Q: What does Stillinger-Weber (force field) give for hexagonal ZnSe ((10-10)-plane biaxial strain: +1.2%)?
A: The ΔE vs. the undeformed cell is 2.159 meV/atom and the mean in-plane stress σ_∥ (positive = tensile) is 1.288 GPa.

Task: estimate the SevenNet-l3i5 (machine-learned potential) result for TaTiRu2Co2 (space group Imm2) (-1.5% biaxial strain in the (010) plane).
Answer: ΔE vs. the undeformed cell 5.174 meV/atom and mean in-plane stress σ_∥ (positive = tensile) -4.035 GPa

Task: estimate the MACE-MPA-0 (machine-learned potential) result for La4MnFe3Si4 (space group No. 115) (+4.5% biaxial (110) strain at constant perpendicular cell length).
Answer: ΔE vs. the undeformed cell 26.12 meV/atom and mean in-plane stress σ_∥ (positive = tensile) 4.273 GPa

Task: estimate the PET-OMAD-S (machine-learned potential) result for ZrMo5N6 (space group No. 12) ((010)-plane biaxial strain: +2%).
Answer: ΔE vs. the undeformed cell 15.35 meV/atom and mean in-plane stress σ_∥ (positive = tensile) 12.01 GPa

Task: estimate the DFT-PBE result for ZnSnO3 (space group R3c) (+3% biaxial strain in the (0001) plane).
Answer: ΔE vs. the undeformed cell 19.88 meV/atom and mean in-plane stress σ_∥ (positive = tensile) 9.010 GPa

Q: What does AM05 give for LiH (space group Fm-3m) (-1% biaxial strain in the (001) plane)?
A: The ΔE vs. the undeformed cell is 0.512 meV/atom and the mean in-plane stress σ_∥ (positive = tensile) is -1.024 GPa.

Task: estimate the optB88-vdW result for AlNbTe4 (space group No. 23) (applied [010]–[001] shear of +2.25%).
Answer: ΔE vs. the undeformed cell 0.430 meV/atom and τ_shear 0.169 GPa

Task: estimate the SevenNet-0 (machine-learned potential) result for an ultrathin sheet of HfVS4 (biaxial strain ε_∥ = +1%).
Answer: ΔE vs. the undeformed cell 1.275 meV/atom and mean in-plane 2D stress (positive = tensile) 0.575 N/m

Task: estimate the DFT-PBE result for Zn8S7Se (space group P3m1) (+0.75% biaxial strain in the (0001) plane).
Answer: ΔE vs. the undeformed cell 0.785 meV/atom and mean in-plane stress σ_∥ (positive = tensile) 1.049 GPa

Task: estimate the PET-OMAD-S (machine-learned potential) result for ordered AlAs0.5Sb0.5 (space group No. 160) ((11-20)-plane biaxial strain: +2%).
Answer: ΔE vs. the undeformed cell 7.704 meV/atom and mean in-plane stress σ_∥ (positive = tensile) 2.323 GPa

Task: estimate the MACE-MPA-0 (machine-learned potential) result for Ti2V2Si3Ge (space group No. 6) (uniaxial ε_[100] = +2.4%, ε_⊥ = 0).
Answer: ΔE vs. the undeformed cell 7.043 meV/atom and tension-positive uniaxial stress 6.351 GPa

Q: What does MACE-MPA-0 (machine-learned potential) give for Ta2Mo4CN5 (space group P3m1) (-2% biaxial strain in the (0001) plane)?
A: The ΔE vs. the undeformed cell is 17.98 meV/atom and the mean in-plane stress σ_∥ (positive = tensile) is -14.56 GPa.